formula & symmetry & case & expt. & theory & remark & average electron effective mass [mₑ] \\
\hline
ordered MoS$_{0.5}$Se$_{1.5}$ & No. 187 & -1% biaxial strain in the (0001) plane & - & SCAN & - & 0.61 \\
CrWO$_6$ & No. 35 & +5.4% shear strain between [010] and [001] & - & DFT-PBE & doubtful & 1.05 \\
ordered Ge$_{1.5}$Sn$_{1.5}$N$_4$ & No. 6 & - & - & DFT-PBEsol & - & 0.16 \\
Cd4SeTe3 & P3m1 & -2% biaxial strain in the (0001) plane & - & DFT-PBEsol & doubtful: the gap is so narrow that the bands may be inverted & 0.05 \\
H2TeO4 & P212121 & - & - & rev-vdW-DF2 & - & 0.58 \\
germania & No. 46 & - & - & DFT-PBEsol & - & 0.51 \\
ordered Ge$_{0.4375}$Si$_{0.5625}$ & No. 6 & +1.2% biaxial strain in the (010) plane & - & DFT-PBEsol & - & 0.24 \\
B$_4$PSb$_3$ & No. 38 & - & - & PBEsol+D3 & doubtful & 0.33 \\
Sn$_4$GeSTe$_4$ & No. 160 & +3% biaxial strain in the (11-20) plane, other dimensions held & - & DFT-PBE & - & 0.40 \\
HfSn3S8 & R-3m & +1.5% biaxial strain in the (0001) plane, other dimensions held & - & DFT-r2SCAN & - & 0.43 \\
La2CrO6 & I-42m & -0.5% biaxial strain in the (001) plane & - & DFT-PBE & doubtful & 1.52 \\
tantala & No. 25 & -3% biaxial strain in the (001) plane, other dimensions held & - & r²SCAN+rVV10 & - & 0.59 \\
KBiO2 & R-3m & - & - & DFT-PBE & - & 0.35 \\
WTiO$_5$ & No. 26 & - & - & DFT-PBE & doubtful & 1.48 \\
ZrHf$_2$S$_6$ & No. 164 & +3% shear strain between [11-20] and [1-100] & - & PBE+D3(BJ) & doubtful & 0.55 \\
silica & No. 1 & - & SiO2 (amorphous): electron mass = 0.5 m_e (film, tunnelling effective mass, thermally grown thin oxide, Fowler-Nordheim tunnelling) & DFT-PBEsol & - & 0.59 \\
MgCdSSe & No. 156 & +1.5% biaxial strain in the (11-20) plane & - & DFT (LDA) & - & 0.14 \\
ordered Ge$_{2.5}$Sn$_{0.5}$N$_4$ & No. 6 & - & - & DFT-PBEsol & - & 0.20 \\
ZnH$_2$O$_2$ & - & isolated sheet & - & PBEsol+D3(BJ) & - & 0.48 \\
ZrSSe & - & isolated sheet, on the lattice of SnSSe & - & DFT-PBE & - & 0.48 \\
Pb$_3$Mg$_2$S$_4$Se & No. 44 & +3% biaxial strain in the (001) plane & - & rev-vdW-DF2 & - & 0.23 \\
MgY$_2$P$_2$Br$_2$ & No. 160 & - & - & DFT-PBE & - & 0.38 \\
InSc$_2$YN$_4$ & No. 160 & - & - & DFT-r2SCAN & - & 0.44 \\
MgZn3O4 & Amm2 & -3.6% biaxial strain in the (010) plane, other dimensions held & - & DFT-PBEsol & - & 0.23 \\